First-principles data

Calculations on C6H3F3 (No. 15) (at 3 GPa) with HSE06+D3 yield a calculated energy gap of 5.41 eV.
Experiment gives Sb (R-3m) a refractive index of 3.08 (at 656 nm, bulk metal). Calculations on Sb (P4/mmm) with MS1 (remark: doubtful) yield a RI at 589 nm of 0.426.
Calculations on AuBa2N (No. 63) (-1% biaxial strain in the (001) plane) with vdW-DF-cx yield a calculated energy gap of 0.00 eV.
Calculations on CS2 (Pbcn) with rVV10 yield a reciprocal of the direction-averaged inverse hole effective mass of 1.011 m0.
Calculations on Al4CuCoTi2 (No. 166) (-0.5% biaxial strain in the (11-20) plane) with SevenNet-l3i5 (machine-learned potential) yield an elastic strain energy of 0.353 meV per atom and a mean biaxial stress (tension positive) of -0.812 GPa.
With GGA-PBEsol, we obtain for Cu3Zr5 (No. 123) (+1.5% biaxial strain in the (001) plane, other dimensions held) a reflectance at 589 nm of 57.70 %, a RI at 589 nm of 3.137, an extinction coefficient k at 589 nm of 3.542, a RI at 193 nm of 1.256 and an extinction coefficient k at 193 nm of 2.041.
With SCAN0, we obtain for Sn4PtNiFe2Ta4 (No. 82) a calculated energy gap of 1.71 eV.
With r²SCAN, we obtain for Si6CSn4Ge (P1) (at 4 GPa) a longest Si–neighbour distance in the first coordination sphere of 2.611 angstrom and a dilatation ΔV/V of -4.561 %.